- RuCuAl4 [P4/mmm], (101) surface, 13.4 Å film: SevenNet-0 (machine-learned potential) E_surf 1.08 J/m²
- VCr3O4Br4, sheet: DFT-PBE (remark: doubtful) WF 5.17 eV
- Mg2SnSiN4 [I-4], neutral antisite silicon on the tin sublattice (Si_Sn), cell size N_atoms = 32: HSE06@PBE calculated maximum gap around the Fermi energy 3.535 eV, calculated occupied-unoccupied gap 3.535 eV
- (001)-oriented Sr2CuO4 surface [I4/mmm], film thickness 18.1 Å: MACE-MPA-0 (machine-learned potential) E_surf 0.50 J/m²
- W3MoSe4Te4 [Pm], substitutional antimony impurity at the tungsten site (Sb_W) (next to 4 Se, 2 Te and 2 W), substituted fraction x = 1/6: rVV10 substitution energy E_sub 2.05 eV
- (110)-oriented monoclinic In2Ge2O7 surface, film thickness 16.0 Å: optB86b-vdW electron affinity 6.13 eV
- (100)-oriented Na2CdSnTe4 surface [I-42m], film thickness 4.1 Å: HSE06@PBE ionization energy 5.95 eV
- SiC3 [P-4m2]: DFT-PBEsol ρ_calc 3.349 g/cm^3, mean nearest-neighbour (NN) spacing 1.686 Å, average nearest-neighbor distance around C (CN = 4) 1.702 Å, average nearest-neighbor distance around Si (CN = 4) 1.829 Å
- BN [Fmm2]: GFN1-xTB (tight binding) calculated maximum gap around the Fermi energy 3.799 eV, calculated occupied-unoccupied gap 3.799 eV; vs observed: BN (phase not stated): band gap 6.4 eV (300 K, indirect)
- Zr4TiC5 [C2/m], (100) surface, 14.2 Å film: DFT-PBE calculated E_gap 0.00 eV
- (100)-oriented Sr2TiNbO6 surface [I4/m], film thickness 8.5 Å: DFT-PBE WF 2.96 eV
- (100)-oriented CrMnB8 surface [C2/m], film thickness 8.1 Å: MACE-MPA-0 (machine-learned potential) E_surf 3.55 J/m²
- TaTi3Si4 [Pmmm], substitutional tungsten impurity at the tantalum site (W_Ta), substituted fraction x = 1/4: DFT (LDA) (remark: doubtful: it includes the strain energy of another functional's geometry) substitution energy E_sub 0.66 eV
- (0001)-oriented beta-Si3N4 surface, film thickness 7.3 Å: WC ionization energy 5.79 eV
- Au2P3 [C2/m], As substituting for P (3-fold site), 16.7% As: DFT-r2SCAN a-axis length 5.911 Å, b-axis length 14.55 Å, unit-cell parameter c 4.809 Å, average bond length at the dopant site (3 nearest neighbors) 2.373 Å, relative change in mean atomic volume 2.418 %
- WSSe [P-3m1], 2D sheet, number of layers: 4: DFT-PBE electron affinity 3.55 eV